Computed values

r²SCAN+rVV10 with HSE06 band edges run on film of AlInP₂ (100) [zincblende (110)] on SrTiO₃ (100), coincidence cell 4 finished: valence band lineup (AlInP₂ measured from SrTiO₃) = 2.40 eV, conduction band lineup (AlInP₂ measured from SrTiO₃) = 1.25 eV
r²SCAN+rVV10 with HSE06 band edges run on Fd-3m Ge(111) on I4/mmm Ca4Sb2O(001) finished: valence band lineup (Ge measured from Ca₄Sb₂O) = 0.955 eV, conduction band lineup (Ge measured from Ca₄Sb₂O) = 0.261 eV
r²SCAN+rVV10 with HSE06 band edges run on Ag (111) coating on Sc₂O₃ (110) (bixbyite type) finished: n-type Schottky barrier height = 2.69 eV
HSE06 with spin–orbit coupling run on junction between ZnSe and Hg₀.₅₆₂₅Zn₀.₄₃₇₅S grown on ZnSe(001) finished: conduction band lineup (Hg₀.₅₆₂₅Zn₀.₄₃₇₅S measured from ZnSe) = -1.15 eV, valence band lineup (ZnSe measured from Hg₀.₅₆₂₅Zn₀.₄₃₇₅S) = 0.222 eV, calculated energy gap of ZnSe = 2.32 eV, calculated energy gap of Hg₀.₅₆₂₅Zn₀.₄₃₇₅S = 1.40 eV
r²SCAN+rVV10 with HSE06 band edges run on Ia-3 Pr2O3(110) on P42/mnm SnO2(100) (remark: 4f levels left out) finished: valence band lineup (Pr₂O₃ measured from SnO₂) = 0.927 eV, conduction band lineup (Pr₂O₃ measured from SnO₂) = 3.12 eV
r²SCAN+rVV10 run on Ag (111) on top of Rb₂Te (111) (remark: this method failed a lab check: work of separation) finished: interface separation energy = 0.412 J/m2
r²SCAN run on Mn₃FeGe₂ (manganese iron germanide) (space group Ibam) finished: mass density = 6.95 g cm⁻³, ΔE vs. competing phases = 8 meV per atom, cohesive energy = 3.85 eV per atom, DOS at E_F = 0.70 per eV per atom
r²SCAN run on VSi₂/ZnTe (001) interface finished: interfacial energy = 1.78 J/m2
r²SCAN+rVV10 run on MoP (10-10) on top of Ca₄As₂O (001) finished: shortest nearest-neighbor distance across the interface = 2.72 Å, interface dipole = 2.08 eV
r²SCAN+rVV10 run on SiSe₂ (010) on top of Sr₃P₄ (100), coincidence cell 3 finished: shortest nearest-neighbor distance across the interface = 2.17 Å
r²SCAN+rVV10 run on Ir (100) on top of AlInAs₂ (001) [zincblende (100)] finished: shortest nearest-neighbor distance across the interface = 2.42 Å, interface dipole = 1.83 eV
r²SCAN run on Nb2GaC MAX phase (space group P63/mmc) finished: E_f = -0.6 eV per atom
r²SCAN with HSE06 band edges run on CoSi₂/Si (110) interface (remark: this method failed a lab check: a barrier's change on adding atoms) finished: n-type Schottky barrier height = 0.546 eV, p-type Schottky barrier height = 0.573 eV; vs measured: CoSi2 on Si: Schottky barrier for electrons 0.65 eV (n-type Si), Schottky barrier for holes 0.42 eV (low-doped p-type)
r²SCAN+rVV10 run on GaS (0001) on top of MgO (100) finished: interface separation energy = 0.361 J/m2, shortest nearest-neighbor distance across the interface = 3.01 Å, interface dipole = -0.146 eV
r²SCAN+rVV10 with HSE06 band edges run on film of Ag₃PSe₄ (010) on LaOF (101) finished: valence band lineup (Ag₃PSe₄ measured from LaOF) = 1.88 eV, conduction band lineup (Ag₃PSe₄ measured from LaOF) = -3.19 eV
r²SCAN+rVV10 run on BAs (110) on top of BiScO₃ (010), coincidence cell 2 finished: interface separation energy = 1.79 J/m2, shortest nearest-neighbor distance across the interface = 1.40 Å